Simulation summary

w-AlN:Sc with Sc at 33.3% of cation sites, -1% biaxially strained (0001) film, disorder represented by a single Al32Sc16N48 SQS, concerted polarization flip through the flat-layered hexagonal structure
functional: r²SCAN
remark: not checked against measurements
polarization reversal barrier: 310.7 meV per formula unit
energy of the switched state referenced to the as-built state, dopants staying on the same sites: 1.3 meV per formula unit

interstitial O in amorphous In-Ga-Zn oxide (In:Ga:Zn = 4:1:1), at a site where it rests at charge 0 as a peroxide ion, with O bonded to In at 2.10 Å, In at 2.37 Å, and O bonded to In at 2.23 Å, In at 2.28 Å
functional: HSE06 (relaxed in HSE06)
remark: a learned potential made the glass; not checked against measurements, and a related check on crystals missed; the RPA puts such levels lower in energy; one site in one model
Ec − ε(0/2-): 1.00 eV

O vacancy in the vicinity of the a-InGa3Zn2O8/a-Al2O3 interface, interface 2, depth 4.0 Å into a-Al2O3, first shell of 3 Al, Fermi energy at the a-InGa3Zn2O8 VBM, molecular O2 as reference
functional: HISS
remark: one site in one model; not checked against measurements
ΔEf, charge state +1: 2.98 eV
ΔEf, charge state 0: 6.45 eV

gaseous TaCl4(NEtMe), name: tetrachloro(ethylmethylamido)tantalum
functional: binary-encounter-Bethe (BEB) theory on Hartree-Fock orbitals with an ωB97M-V threshold
remark: not checked against measurements; Hartree-Fock's electronic state may differ from DFT's
total electron impact ionisation cross-section at 70 eV: 25.2 Å²
total electron impact ionisation cross-section at 100 eV: 24.5 Å²
total electron impact ionisation cross-section at 200 eV: 19.4 Å²
total electron impact ionisation cross-section at 500 eV: 11.3 Å²
total electron impact ionisation cross-section at 1000 eV: 6.86 Å²

gaseous HfCp2, name: bis(cyclopentadienyl)hafnium
functional: PBE0-D3(BJ)//ωB97X-D3(BJ)
remark: not checked against measurements; a ground state's spin is unsure; more diffuse functions might bind the anion more
electron affinity (adiabatic): 0.30 eV

the gas-phase reaction ZnF2 + H2O → ZnF(OH) + HF
functional: r²SCAN-D4//PBE0-D3(BJ)
remark: not checked against measurements
molar enthalpy of reaction, Δ_rH_m, at 298 K: 24.4 kJ mol⁻¹

Sc + Zn system (two neutral atoms in free space), lowest-energy state found, with respect to the isolated atoms
functional: scalar-relativistic CCSD(T)
remark: not checked against measurements
pair potential V(r) at r = 1.8 Å: 4.870 eV
pair potential V(r) at r = 2 Å: 2.621 eV
pair potential V(r) at r = 2.2 Å: 1.500 eV
pair potential V(r) at r = 2.4 Å: 0.777 eV
pair potential V(r) at r = 2.6 Å: 0.352 eV

gas-phase reaction AlH3 + H2S → AlH2(SH) + H2
functional: transition-state theory on ωB97M-V//PBE0-D3(BJ)
remark: not checked against measurements; the barrier from the reactants' complex may be much higher
log10 of the effective first-order rate constant in s⁻¹ for 100 Pa of coreactant at 200 °C: 2.9
log10 of the effective first-order rate constant in s⁻¹ for 100 Pa of coreactant at 300 °C: 3.0
log10 of the effective first-order rate constant in s⁻¹ for 100 Pa of coreactant at 400 °C: 3.1

reaction Ni(tmeda)* → Ni(CH3N(CH3)CH2CHN(CH3)CH3)* + H* on Al/Ni-terminated NiAl(110), tmeda: tetramethylethylenediamine
functional: harmonic transition-state theory on RPBE//rev-vdW-DF2
remark: the barrier may be too low, as DFT didn't follow the whole path
log10(kf/s⁻¹) at 200 °C: 4.0
log10(kf/s⁻¹) at 300 °C: 5.7
log10(kf/s⁻¹) at 400 °C: 6.9
log10 of the backward rate constant in site⁻¹ s⁻¹ at 300 °C and unit coverages: 9.5

amorphous SiO2 with a methylated surface, used as a model of SiOCH, having 2.8 Si-CH3 and 1.4 OH per square nanometer, reaction O-H* + PH2(tBu) → O-PH(tBu)* + H2 (PH2(tBu) = (tert-butyl)phosphine), A = 1.45 nm², P = 10 Pa
functional: transition-state theory on HSE06-D3(BJ)//r²SCAN+rVV10
remark: r2SCAN+rVV10 missed its lab check on sticking probabilities; one patch of a glass that a learned potential made; the slab may have a lower form; with estimated vibrations
Arrhenius activation energy of the reaction from the adsorbed state at 250 °C: 2.92 eV
log10(k/s⁻¹) from the adsorbed state at 250 °C: -16.9
log10 of the backward rate constant (s⁻¹) at 250 °C: -10.7
decadic logarithm of the reaction probability per incident molecule at 250 °C: -27.3

alpha-aluminum(III) oxide, Mg-vacancy pair (Mg_Al–V_O), minimum-energy configuration at every charge state
functional: DD-r²SCAN
remark: not checked against measurements
ε(1+/0) − Ev: 4.89 eV
rate of change with pressure of ET − EV for the (+1/0) level: -13 meV/GPa
pressure coefficient of the (+1/0) transition level relative to the conduction band, as depth below the CBM: 63 meV/GPa

Sc2RuIn (P4/mmm)
functional: r²SCAN + Boltzmann transport with electron-phonon scattering
remark: this method missed its lab check
electron-phonon resistivity at 295 K along [100]: 18.0 uOhm cm
electrical resistivity due to phonon scattering at 295 K, current along c: 8.87 uOhm cm
phonon-limited electrical resistivity at 295 K from the direction-averaged conductivity: 13.4 uOhm cm
electron mean free path λ at 295 K, from the ρλ product and the phonon-limited resistivity: 13.4 nm

3-atom ruthenium cluster on the (110) surface of silicon, each top Si atom capped by one H, lowest-energy structure found, surface reactions included
functional: r²SCAN+rVV10
remark: this method missed its lab check; it reacts with the surface, and a lower structure may well be missing
binding energy per atom relative to isolated adatoms (positive = bound): 0.83 eV
energy per metal atom referenced to the bulk phase of the metal: 1.36 eV
binding energy per atom relative to free atoms (positive = bound): 5.31 eV

aqueous conversion of [Sn(C2H6O7P2)(H2O)3] (roughly square pyramidal, singlet, ligand bound by 2 phosphoryl O, protonated at alcohol O and phosphoryl O ×2) to [Sn(C2H6O7P2)(H2O)] (seesaw, singlet, ligand bound by 1 alcohol OH and 2 phosphoryl O, protonated at coordinated alcohol O and phosphoryl O ×2), balanced by liquid water; ligand, in any protonation state: 1-hydroxyethane-1,1-diphosphonate
functional: PBE0-D3(BJ)/SMD//B3LYP-D4 with no outer waters
remark: not checked against measurements
standard Gibbs free energy change at 25 °C: -9.8 kJ mol⁻¹

diffusion of the Si self-interstitial along the Σ5 (310)[001] symmetric tilt grain boundary in fluorite NiSi2
functional: GGA-PBEsol
remark: not checked against measurements; the defect's lowest form includes an antisite, and might come apart; a path might leave an antisite behind
migration barrier along [1-30]: 1.28 eV
lowest-direction migration energy relative to bulk: -0.03 eV
migration barrier in the easiest direction minus the bulk's, plus the segregation energy: -3.10 eV

bare W(110), tetraisopropoxohafnium adsorbed on a full inhibitor layer of bis(dimethylamino)dimethylsilane (bound by SiMe2(NMe2)2 → SiC4H12N* + C2H6N*; 1.3 per nm²), less one molecule per cell,, 1.48 nm² cell
functional: transition-state theory on r²SCAN+rVV10
remark: not checked against measurements; with estimated vibrations
Arrhenius activation energy for molecular desorption (250 °C): 3.00 eV
log10 of the pre-exponential for desorption of the adsorbed molecule without reaction, in s⁻¹, at 250 °C: 22.6
log10 of the rate constant for non-dissociative desorption in s⁻¹ at 150 °C: -13.2
log10 of the rate constant for non-dissociative desorption in s⁻¹ at 250 °C: -6.3
log10 of the rate constant for non-dissociative desorption in s⁻¹ at 350 °C: -1.7